{"compound": "tetragonal rutile SnO2", "system": "Sb on the Sn site paired with In on the Sn site, ground-state configuration in each charge state", "method": "DD-r2SCAN", "remark": "the supercell may bias an open shell's anisotropy; not checked against measurements", "slope of the formation energy with tensile biaxial strain in the (001) plane (charge +1, Fermi level at the valence band top) [meV/%]": -26, "slope of the formation energy with tensile strain under uniaxial stress along [100] (charge +1, Fermi level at the valence band top) [meV/%]": -5}
{"compound": "AlH3I* dissociating to AlH3* + I* on Al/Cu-terminated θ-CuAl2(101)", "method": "optB88-vdW//rev-vdW-DF2", "remark": "this method puts whole depositions too far uphill", "reaction energy (each species adsorbed separately) [eV]": -0.34}
{"compound": "near-interface O vacancy in SiO2/Si(001)", "system": "distance to interface 2 = 3.1 Å, in a-SiO2, Si coordination number 2", "method": "HSE", "remark": "one site in one model; its rebonding leaves an atom further out short of a bond; the defect moves or rebonds away from this site; this method missed its lab check", "effective correlation energy U (charge -1) [eV]": -0.53}
{"compound": "ZrSiO4", "space_group": "I41/amd", "system": "vacancy of Si, net spin 1 μB at charge -3 and 0 μB at charge -4", "method": "r²SCAN", "remark": "one charge is never the lowest (negative U); such values missed their lab check", "emission width at 0 K (electron capture at charge -3) [eV]": 0.62, "emission width at 0 K (hole capture at charge -4) [eV]": 0.43}
{"compound": "Si(OH)3-NHSiH3 + H2O reaction in aqueous solution (Si–N cleavage, silicon nitride cluster model)", "system": "associative path, 1 extra explicit water, pure water", "method": "ωB97M-V/C-PCM//B3LYP-D4", "remark": "this method missed its lab check; ωB97M-V's Si-N barriers are far below those from measured etch rates", "Gibbs energy barrier at 25 °C (largest rise from the reactants or any minimum reached first) [kJ/mol]": 102.5, "log10 of the Eyring rate per bond in s⁻¹ (25 °C, in pure water)": -5.2}
{"compound": "HfO2", "space_group": "Pca2_1", "system": "Mg on the Hf site paired with Mg on the Hf site, charge -1, spin 1/2, about C1 symmetry, nucleus: O with 1 O at 1.33 Å, 1 Mg at 2.06 Å and 1 Hf at 2.30 Å, with the most spin", "method": "DD-PBE0 on HSE06 geometries", "remark": "this charge is never the stable one; the electron may be partly the host's own", "isotropic ¹⁷O hyperfine coupling a [MHz]": -40.1, "axial ¹⁷O hyperfine coupling b (A∥ = a + 2b) [MHz]": -86.4, "net spin on the atom (in its Voronoi cell) [electrons]": 0.493}
{"compound": "amorphous indium-gallium oxide (1:2 In:Ga)", "system": "O atom (bonded to 2 In and 2 Ga at 1.91 to 2.48 Å), non-defective cell, melt-quench realization 4", "method": "LAK on r2SCAN geometries", "remark": "such values missed their lab check; a learned potential made the glass", "quadrupole coupling C_Q of ¹⁷O [MHz]": 3.20}
{"compound": "ZnO", "system": "P on the O site, spin magnetic moments of 1 and 0 μB in charge states +6 and +5, respectively", "method": "HSE", "remark": "it has rearranged away from the named sites; the same atoms are lower as another defect; an unsure charge correction; one vibration describes it poorly; such barriers missed their lab check, and real ones can be far lower", "Marcus capture barrier (electron capture at charge +6) [eV]": 0.47, "classical capture barrier from the configuration-coordinate curves (hole capture at charge +5) [eV]": 0.27, "Marcus capture barrier (hole capture at charge +5) [eV]": 0.24}
{"compound": "monoclinic ZrO2", "space_group": "P21/c", "system": "Sc on Zr's site next to Sc on Zr's site, charge -1, spin 1/2, about C1 symmetry, nucleus: Zr with 7 O at 2.05 to 2.24 Å, 2.24 Å from the atom with the most spin", "method": "r2SCAN on HSE06 geometries", "remark": "this charge is never the stable one; the isotropic part is numerically unsure by about 3 MHz; the isotropic part lacks core polarization; in a test radical the isotropic part was over 25% off the all-electron value", "isotropic ⁹¹Zr hyperfine coupling a [MHz]": 9.34}
{"compound": "cyclo-CCCCCHCH_ads at the Si/Ti-terminated Ti5Si3(0001) surface", "method": "r2SCAN+rVV10//rev-vdW-DF2", "remark": "the same calculation in rev-vdW-DF2 missed its lab check; run without spin, with rev-vdW-DF2's change with spin added; the program warned about an electronic state", "formation energy (against CH4(g) and H2(g)) [eV]": 8.01}
{"compound": "GaN", "space_group": "P63mc", "system": "ordered alloy with Mg on 1 of 8 Ga sites, wurtzite structure, neutral Ga7MgN8 cell of symmetry P3m1, in tension along [0001], other stresses relaxed", "method": "HSE06 on r2SCAN geometries", "remark": "not checked against measurements; earlier instabilities weren't tested", "ideal tensile strength (estimated at r2SCAN's peak strain) [GPa]": 33.0}
{"compound": "CO adlayer on Al-terminated D0₂₃ ZrAl3(110)", "system": "slab cell with a surface area of 1.47 nm²", "method": "rev-vdW-DF2", "work function (0.7 per nm²) [eV]": 4.37, "mean Bader charge per adsorbate (0.7 per nm²) [e]": -0.71, "work function (2.0 per nm²) [eV]": 4.63, "mean Bader charge per adsorbate (2.0 per nm²) [e]": -0.69, "work function (4.1 per nm²) [eV]": 4.92, "work function (6.1 per nm²) [eV]": 5.04}
{"compound": "elementary step N2O(ad) → N2(ad) + O(ad) on acac-modified Ir(111) (ligand density 3.1 nm⁻²)", "system": "1.61 nm² cell, acac: acetylacetonate", "method": "r2SCAN+rVV10//rev-vdW-DF2", "remark": "the same calculation in rev-vdW-DF2 missed its lab check on clean surfaces' barriers; the layer has a lower arrangement that the search missed; the search may have missed a lower arrangement of the layer; the clean surface's cell may differ in width", "energy of the transition state less that on the clean surface, both relative to the gas [eV]": -0.36}
{"compound": "rhombohedral BaTiO3", "system": "W on the Ti site, dopant-favourable growth limit, (Δμ_W, Δμ_Ti) = (0, -3.44) eV with respect to the elements", "method": "r2SCAN with HSE06 band edges + a polaron self-interaction correction", "remark": "not checked against measurements", "formation energy with Fermi level at valence band top (charge +1) [eV]": -2.91}
{"compound": "cristobalite-like GeSe2", "space_group": "I-42d", "system": "interstitial Fe, in the growth that favours it most, with chemical potentials relative to the elements of -0.36 eV for Fe", "method": "r2SCAN+rVV10 with HSE06 band edges", "remark": "a lower state may be missing; an unsure finite-size correction; not checked against measurements", "formation energy with Fermi level at valence band top (charge +3) [eV]": -0.33}
{"compound": "Ti→Mg substitution at the coincident-site-lattice interface of C54 TiSi2(001) and cubic 3C-SiC(111) (Si-terminated)", "system": "1 solute atom/0.59 nm², supercell matching 3:7 surface cells, rotation θ = 10.7°, ε(SiC) = 1.6%, 1%, with a < b < c", "method": "GGA-PBEsol", "remark": "the same calculation in r2SCAN missed its lab check; an idealized interface, with no sites tried inside the SiC", "Rice-Wang change in the work of separation per solute atom (negative if embrittling) (solute on the TiSi2 fracture surface) [eV]": -1.26}